1. Ca2CdAs2 (Cmc21): r2SCAN+rVV10 spontaneous polarisation 14.8 μC/cm², switching barrier upper bound 69.9 meV/atom, polar well depth upper bound 69.9 meV/atom, ideal switching field upper bound 53.1 MV/cm, non-polar reference's energy above the crystal 69.9 meV/atom
2. monoclinic K2 O12 P4 Zn1 (Cc, No. 9): r2SCAN spontaneous polarisation 2.8 μC/cm², switching barrier upper bound 12.1 meV/atom, polar well depth upper bound 12.1 meV/atom, ideal switching field upper bound 79.7 MV/cm, non-polar reference's energy above the crystal 12.1 meV/atom
3. hexagonal KNiCl3 (potassium trichloronickelate(II)) (P6_3cm, No. 185): r2SCAN+U spontaneous polarisation 1.4 μC/cm², switching barrier upper bound 0.3 meV/atom, polar well depth upper bound 0.3 meV/atom, non-polar reference's energy above the crystal 0.3 meV/atom
4. orthorhombic Ba5 O2 P2 (Ima2, No. 46): r2SCAN+rVV10 spontaneous polarisation 19.6 μC/cm², switching barrier upper bound 32.8 meV/atom, polar well depth upper bound 32.8 meV/atom, ideal switching field upper bound 13.7 MV/cm, non-polar reference's energy above the crystal 32.8 meV/atom
5. orthorhombic YAlO3 (yttrium monoaluminate) (Pmc2_1, No. 26): r2SCAN spontaneous polarisation 73.8 μC/cm², switching barrier upper bound 18.6 meV/atom, polar well depth upper bound -6.6 meV/atom, ideal switching field upper bound 10.3 MV/cm, non-polar reference's energy above the crystal -6.6 meV/atom
6. monoclinic O9 P3 Sb1 (Cc, No. 9): r2SCAN spontaneous polarisation 8.9 μC/cm², switching barrier upper bound 34.8 meV/atom, polar well depth upper bound 34.8 meV/atom, ideal switching field upper bound 88.4 MV/cm, non-polar reference's energy above the crystal 34.8 meV/atom
7. orthorhombic Al1 Cu1 La2 S5 (Cmc2_1, No. 36): r2SCAN spontaneous polarisation 16.8 μC/cm², switching barrier upper bound 50.8 meV/atom, polar well depth upper bound 50.8 meV/atom, ideal switching field upper bound 32.9 MV/cm, non-polar reference's energy above the crystal 50.8 meV/atom
8. orthorhombic Ca1 Mo1 O6 Sr2 (Pmmn, No. 59): r2SCAN spontaneous polarisation 0.0 μC/cm²
9. monoclinic Al2 Ca4 O11 Si2 (C2, No. 5): r2SCAN spontaneous polarisation 9.2 μC/cm², switching barrier upper bound 8.0 meV/atom, polar well depth upper bound 8.0 meV/atom, ideal switching field upper bound 20.0 MV/cm, non-polar reference's energy above the crystal 8.0 meV/atom
10. orthorhombic Cd1 O10 P2 V2 (Fdd2, No. 43): r2SCAN+U spontaneous polarisation 18.3 μC/cm², switching barrier upper bound 12.8 meV/atom
11. NiMnO2(OH) (Cmc21): r2SCAN+U spontaneous polarisation 23.6 μC/cm², switching barrier upper bound 13.5 meV/atom
12. CuCrP2S6 (P21/c): r2SCAN+rVV10 spontaneous polarisation 0.0 μC/cm²